Computed values

Within DFT-PBEsol, Cu_Ge in spinel magnesium orthogermanate (x_Cu = 12.5%) is found to have a net spin moment of the cell of 3 μB and a largest spin moment on one atom of 1.017 μB.
Within mBEEF, Nb_Si in CuSiO3 (copper metasilicate) (Pmma) (1 of 8 replaced) (remark: not the ground state) is found to have a net spin moment of the cell of 7 μB and a largest spin moment on one atom of 0.682 μB.
Hg_Li (site 3 of 4) in CuLi4Cl5 (R3m) (1 of 16 replaced) was studied in BEEF-vdW (remark: doubtful: the moment doesn't fit the electron count, so bands are partly filled on this k-mesh), where its net spin moment of the cell equals 0.778 μB and its largest spin moment on one atom equals 0.182 μB.
Within DFT-PBEsol, Cr_Mn in MnGa2Se4 (manganese gallium selenide) (I-4) (1 of 5 replaced) is found to have a net spin moment of the cell of 24 μB and a largest spin moment on one atom of 4.192 μB.
Ni_Co (8-fold site) in Al2Co3Fe (P4/mmm) (1 of 12 replaced) was studied in DFT-PBEsol, where its net spin moment of the cell equals 20.84 μB and its largest spin moment on one atom equals 2.816 μB.
Si_N (site 1 of 3) in AlGa3N3P (Pm) (1 of 12 replaced) was studied in DFT-PBEsol (remark: doubtful: the moment doesn't fit the electron count, so bands are partly filled on this k-mesh), where its net spin moment of the cell equals 0.704 μB and its largest spin moment on one atom equals 0.117 μB.
Within r2SCAN+D4, As_S (site 5 of 5) in Zn5MgS5Te (P3m1) (1 of 15 replaced) (remark: doubtful) is found to have a net spin moment of the cell of 0.500 μB and a largest spin moment on one atom of 0.065 μB.
Neutral v_Sb (site 2 of 2) in B4PAsSb2 (R3m) (32-site supercell) was studied in DFT (LDA) (remark: doubtful: the moment doesn't fit the electron count, so bands are partly filled on this k-mesh), where its net spin moment of the cell equals 0.684 μB and its largest spin moment on one atom equals 0.514 μB.
Within DD-r2SCANH, Li substituting for Hg in HgZn3S3Te (Cm) (1 in 4) (remark: doubtful) is found to have a net spin moment of the cell of 0.000 μB and a largest spin moment on one atom of 0.158 μB.
A neutral Br vacancy in Rb2NaRhBr6 (P-3m1) (30-atom cell) was studied in DFT-PBEsol, where its net spin moment of the cell equals 1 μB and its largest spin moment on one atom equals 0.614 μB.
Within SCAN+rVV10, neutral Se_Cr (site 1 of 3) in pseudo-hollandite Cr5TlSe8 (28-site supercell) is found to have a net spin moment of the cell of 28 μB and a largest spin moment on one atom of 3.206 μB.
Neutral v_Se (next to 3 In) in a sheet of InSe2 (24-site supercell) was studied in MS0, where its net spin moment of the cell equals 2 μB and its largest spin moment on one atom equals 0.257 μB.
S_O in IrCs3O4 (I4/mmm) (1 of 16 replaced) was studied in r2SCAN+D3(BJ)-ATM, where its net spin moment of the cell equals 8 μB and its largest spin moment on one atom equals 0.787 μB.
Neutral v_Rb (site 2 of 3) in Cu2KRb3P2 (Pm) (32-site supercell) was studied in DFT-HSE06 (remark: doubtful), where its net spin moment of the cell equals 1 μB.
Co_Cu in 3R beta-CuCNS (x_Co = 25%) was studied in DFT-PBEsol, where its net spin moment of the cell equals 2 μB and its largest spin moment on one atom equals 1.516 μB.
Cu_Ta in M-yttrium tantalate (C2/c) (x_Cu = 25%) was studied in r2SCAN+rVV10, where its net spin moment of the cell equals 2 μB and its largest spin moment on one atom equals 0.707 μB.
Sr_Na in NaO3Cl (P213) (1 of 8 replaced) was studied in TASK, where its net spin moment of the cell equals 0.986 μB and its largest spin moment on one atom equals 0.104 μB.
Cd_Hf in baddeleyite-type hafnia (x_Cd = 25%) was studied in DFT-r2SCAN, where its net spin moment of the cell equals 2 μB and its largest spin moment on one atom equals 0.518 μB.
Within rSCAN, Fe substituting for Ge in NaGaGeS4 (I-4) (1 in 4) is found to have a net spin moment of the cell of 4 μB and a largest spin moment on one atom of 3.157 μB.
Within r2SCAN+rVV10, Hf_Cu in CuBC4N4 (copper(I) tetracyanoborate) (P-43m) (1 of 4 replaced) is found to have a net spin moment of the cell of 1 μB and a largest spin moment on one atom of 0.210 μB.
Within r2SCAN+rVV10, C_N (site 1 of 7) in Al5Ga2N7 (R3m) (x_C = 14.3%) (remark: doubtful) is found to have a net spin moment of the cell of 0.235 μB and a largest spin moment on one atom of 0.122 μB.
Within r2SCAN+D3(BJ)-ATM, Cs8SeCl5Br2 (C2/m) (close pair) is found to have a net spin moment of the cell of 2 μB and a largest spin moment on one atom of 0.879 μB.
Within DFT-r2SCAN, Ti_V in VCaO2 (C2/m) (1 of 8 replaced) (remark: doubtful) is found to have a net spin moment of the cell of 1 μB.
Within DFT-r2SCAN, neutral F_i in AgScNa2F6 (R3) (30-site supercell) (remark: doubtful) is found to have a net spin moment of the cell of 1 μB.